With HSE06 hybrid DFT, we obtain for Sr on Hf's site next to Ta on Hf's site in HfO2 (space group Pca21) (charge 0, spin 1/2, about C1 symmetry, nucleus: O with 3 Hf at 2.03 to 2.14 Å, 4.55 Å from the atom with the most spin) (remark: this charge is never the stable one; the electron may be partly the host's own) an isotropic part of the ¹⁷O hyperfine tensor of -2.56 MHz, an A_dip(¹⁷O) (A∥ = A_iso + 2A_dip) of -2.74 MHz, a ¹⁷O quadrupolar coupling constant CQ of 1.67 MHz, a quadrupolar asymmetry parameter ηQ of 0.49, a spin density integrated over the atom's Voronoi cell of 0.015 electrons and a PAW-sphere p spin population of the atom of 0.013 electrons.

Calculations on Hf on Zr's site next to interstitial O in monoclinic ZrO2 (space group P21/c) (charge -1, spin 1/2, about C1 symmetry, nucleus: O with 2 O at 2.04 to 2.33 Å and 3 Zr at 2.11 to 2.35 Å, part of the defect and with the most spin) with DD-PBE0 on HSE06 geometries (remark: this charge is never the stable one) yield an isotropic part of the ¹⁷O hyperfine tensor of -51.5 MHz, an A_dip(¹⁷O) (A∥ = A_iso + 2A_dip) of -95.7 MHz, a ¹⁷O quadrupolar coupling constant CQ of -8.46 MHz and a spin density integrated over the atom's Voronoi cell of 0.592 electrons.

Calculations on the zinc-silicon pair (ZnAl–SiAl) in alpha-Al2O3 (space group R-3c) (charge +1, spin 1/2, about C1 symmetry, nucleus: O with 3 Al at 1.87 to 1.95 Å and 1 Zn at 1.92 Å, 3.91 Å from the atom with the most spin) with r2SCAN on HSE06 geometries (remark: in a test radical the isotropic part was over 25% off the all-electron value) yield an isotropic part of the ¹⁷O hyperfine tensor of -29.1 MHz and an A_dip(¹⁷O) (A∥ = A_iso + 2A_dip) of -27.5 MHz.